DFT results

r2SCAN+rVV10 gives C6H24F2N12O10P2 [P1] an occupation n_2p per C atom of 1.8, an occupied C 2p band center relative to the valence band maximum of -6.09 eV, an occupation n_1s per H atom of 0.5, an occupied H 1s band center relative to the valence band maximum of -7.34 eV, an occupation n_3p per P atom of 1.1 and an occupied P 3p band center relative to the valence band maximum of -4.91 eV.
r²SCAN gives CsK3Zn2H8 [P-3m1] an occupation n_5p per Cs atom of 6.0, an occupied Cs 5p band center relative to the valence band maximum of -7.94 eV, an occupation n_3p per K atom of 6.0, an occupied K 3p band center relative to the valence band maximum of -12.98 eV, an occupation n_3d per Zn atom of 10 and an occupied Zn 3d band center relative to the valence band maximum of -4.89 eV.
r2SCAN+U predicts that Fr3MnF6 [I4/mmm] has an occupation n_3d per Mn atom of 4.8, an occupied Mn 3d band center relative to the valence band maximum of -3.85 eV, an occupation n_2p per F atom of 5.7 and an occupied F 2p band center relative to the valence band maximum of -3.63 eV.
r2SCAN+U predicts that Mg2CrO4 [C2/c] has an occupation n_3d per Cr atom of 3.9, an occupied Cr 3d band center relative to the valence band maximum of -3.16 eV, an occupation n_2p per O atom of 5.2 and an occupied O 2p band center relative to the valence band maximum of -2.87 eV.